First-principles data

[r²SCAN+rVV10] clean ruthenium (0001) surface, tetrakis(dimethylamido)hafnium adsorbed on a full inhibitor layer of p-toluidine (bound by toluidine → C7H8N* + ½ H2; 1.9 per nm²), 1.57 nm² of surface per supercell: minimum molecule–inhibitor H–H distance = 2.18 Å, elevation of the precursor's Hf above the highest non-hydrogen atom of the undisturbed layer = 3.0 Å, q_Bader of the adsorbed molecule = 0.02 e